DFT results

Crystal  Space group  Case  Theory  Remark  Result
GaSe  -  free-standing 2D crystal, bilayer, one layer rotated by 180°, Se at the hollow site  r2SCAN+D3(BJ)  -  E_vac − E_VBM 5.71 eV
tetragonal Fe₂Ni₂Co  No. 85  m/n superlattice, m = 2, n = 2  PBEsol  -  atomic volume 10.8 Å³/atom
HfZr2MoN4  Cm  -  PBEsol  -  atomic volume 11.5 Å³/atom
ordered GaTe₀.₅Se₀.₅  -  free-standing 2D crystal, bilayer, parallel stacking, Se above a hollow site  HSE06@PBE  doubtful  CBM depth below vacuum 3.59 eV
Ti4AlInN2  P-6m2  1 + 1 superlattice  PBEsol  -  enthalpy of formation -1.26 eV per atom
orthorhombic TiSiO₄  No. 65  -  PBE  -  lattice constant a 6.307 Å; b-axis length 6.371 Å; length of lattice vector c 2.812 Å; volumetric mass density 4.113 g/cm3; average nearest-neighbor distance 1.845 Å; mean separation ⟨d⟩ between titanium and its 6 closest neighbors 1.960 Å
orthorhombic YIrAl  No. 74  -  PBE  -  enthalpy of formation -0.84 eV per atom
monoclinic Co₂NiPdSi₃Ge  No. 6  m/n superlattice, m = 1, n = 1  PBE  -  atomic volume 13.0 Å³/atom
Mg3Zn3S4Se2  R3  1 + 1 superlattice  PBEsol  -  me* 0.16 mₑ
trigonal Cd₂MnNiS₄  No. 156  m/n superlattice, m = 1, n = 1  AM05  doubtful: it includes the strain energy of another functional's geometry  enthalpy of formation -0.33 eV per atom
orthorhombic WSiGe  No. 65  m/n superlattice, m = 1, n = 1  LDA  -  θD from the mean sound velocity 542.9 K
orthorhombic Sc₂InN₃  No. 71  -  WC  doubtful: it includes the strain energy of another functional's geometry  enthalpy of formation -1.27 eV per atom
Mg2CdZnSe2S2  C2/m  2 + 2 superlattice  r2SCAN  -  mean separation ⟨d⟩ between sulfur and its 6 closest neighbors 2.654 Å; mean separation ⟨d⟩ between selenium and its 6 closest neighbors 2.725 Å
trigonal Be₂YNbGe₂  No. 164  -  PBE  -  atomic volume 15.7 Å³/atom
Al3PSbAs  Pmm2  2 + 2 superlattice  MACE-MPA-0 (machine-learned potential)  -  atomic volume 24.2 Å³/atom
orthorhombic HfZnCd  No. 28  m/n superlattice, m = 2, n = 2  PET-OMat-S (machine-learned potential)  -  enthalpy of formation -0.02 eV per atom
monoclinic ordered Sn₀.₂₅Si₀.₃₇₅Ge₀.₃₇₅  No. 6  m/n superlattice, m = 1, n = 1  SevenNet-l3i5 (machine-learned potential)  -  atomic volume 25.2 Å³/atom
Sc2SeTe2  -  sheet, two layers, turned 180°, Te over Se  PBE+D3(BJ)  -  lattice constant a 4.005 Å; average nearest-neighbor distance 2.775 Å; thickness d from the bottommost to the topmost atom 17.05 Å; center-to-center interlayer distance 10.35 Å
monoclinic ordered NiPtGe₀.₅Si₁.₅  No. 6  m/n superlattice, m = 2, n = 2  PBEsol  -  near-Fermi-level density of states (DOS, window half-width ≈ 0.4 eV) 0.282 states/eV per atom
trigonal Ti₄GaSn  No. 164  m/n superlattice, m = 2, n = 2  PBEsol  -  enthalpy of formation -0.41 eV per atom
EuSrAg2As2  P-3m1  -  PBEsol  -  lattice constant a 4.474 Å; length of lattice vector c 8.048 Å; volumetric mass density 7.202 g/cm3; average nearest-neighbor distance 2.813 Å; mean separation ⟨d⟩ between silver and its 3 closest neighbors 2.583 Å
Cd2ZnHgS2Se2  R3m  1 + 1 superlattice  PBE  -  volumetric mass density 5.568 g/cm3; average nearest-neighbor distance 2.527 Å; lattice constant a 4.214 Å; length of lattice vector c 41.48 Å; mean separation ⟨d⟩ between mercury and its 4 closest neighbors 2.642 Å; mean separation ⟨d⟩ between zinc and its 4 closest neighbors 2.500 Å
BiInSeTe₂  -  free-standing 2D crystal, parallel bilayer, Te-on-Se stacking  PBE+D3(BJ)  -  lattice constant a 4.228 Å; average nearest-neighbor distance 2.961 Å; thickness d from the bottommost to the topmost atom 16.69 Å; center-to-center interlayer distance 9.764 Å
CoNiCu2  P2/m  1 + 1 superlattice  PBEsol  doubtful: it includes the strain energy of another functional's geometry  enthalpy of formation 0.07 eV per atom